Crystal & Space group & System & Method & Remark & Result \\
\hline
tetragonal SrCu$_{2}$SiS$_{4}$ & I$\bar{4}$2m & - & mTASK & doubtful & hole conductivity effective mass (directional harmonic mean) 0.817 m0 \\
trigonal RbLiPdF$_{6}$ & P312 & - & mBEEF & - & heat of formation -2.36 eV/atom \\
Cu3SbTe2S2 & Cmm2 & - & WC & doubtful: it relaxed to a cell whose proportions differ from the given one's by over 8% & atomic volume 23.1 A^3/atom \\
tetragonal AuNi$_{2}$Zn & I$\bar{4}$m2 & at the lattice parameters of AuCu$_{2}$Zn & HISS & - & electronic density of states near the Fermi level (within about 0.2 eV) 0.407 states/eV per atom; spin polarization near the Fermi level -45.91 %; largest local magnetic moment (spin contribution) 0.985 μB \\
rhombohedral BeCd$_{2}$ZnS$_{4}$ & R3m & uniaxially strained by -2.4% along [11$\bar{2}$0] & r²SCAN & - & length of lattice vector c 39.10 Å; theoretical density 4.257 g cm⁻³; average nearest-neighbor distance 2.315 Å; minimum first-shell distance around Be 2.063 Å; maximum first-shell Be–neighbour separation r$_{max}$ 2.375 Å; mean strain normal to the load axis 0.776 % \\
rhombohedral TiTa$_{2}$Nb$_{3}$C$_{3}$ & R3 & - & MACE-MPA-0 (machine-learned potential) & doubtful: the cell is unstable against strain in DFT & elastic tensor component C$_{44}$ 65.42 GPa; isotropic Poisson ratio (VRH) 0.323; aggregate compressional wave velocity V$_{P}$ 6.078 km s⁻¹; isotropic aggregate V$_{S}$ 3.108 km s⁻¹; Debye temperature from elastic constants 432.1 K \\
rhombohedral Be$_{3}$ZnSeTe$_{3}$ & R3m & - & TM & - & theoretical minimum direct energy gap 1.797 eV \\
tetragonal Mg$_{2}$CdZn$_{2}$Te$_{5}$ & I$\bar{4}$m2 & - & PBEsol & without LO-TO splitting & highest optical phonon frequency at Γ 293 cm^-1 \\
SnHfSiGeO7 & P1 & - & rev-vdW-DF2 & - & theoretical minimum direct energy gap 3.058 eV \\
trigonal Zr$_{2}$O & P$\bar{3}$m1 & - & HSE06 & - & lowest Γ-point phonon frequency excluding acoustic modes (imaginary reported as negative) 125.9 cm^-1 \\
tetragonal Ba$_{3}$Ti$_{2}$S$_{6}$ & I4/mmm & -0.5% biaxial strain parallel to (001) & r²SCAN & - & net magnetization 0.14 μ_B/atom \\
trigonal Sn$_{3}$Ge$_{2}$S$_{10}$ & P$\bar{3}$m1 & - & rVV10 & - & hole conductivity effective mass (directional harmonic mean) 1.313 m0; Hill shear modulus 20.20 GPa; polycrystalline Young's modulus (Hill) 51.48 GPa; elastic tensor component C$_{11}$ 116.9 GPa; elastic tensor component C$_{12}$ 38.23 GPa \\
monoclinic CsRbBr$_{4}$ & C2/m & - & r²SCAN & doubtful & hole conductivity effective mass (directional harmonic mean) 1.160 m0 \\
orthorhombic Sr$_{2}$Cu$_{2}$Zn & Immm & - & PBEsol & - & bulk elastic modulus 34 GPa \\
orthorhombic Hf$_{2}$CdN & Cmcm & - & LDA & - & electronic density of states near the Fermi level (within about 0.2 eV) 0.448 states/eV per atom \\
Y4Se3STe2 & C2 & - & r²SCAN & - & heat of formation -2.08 eV/atom \\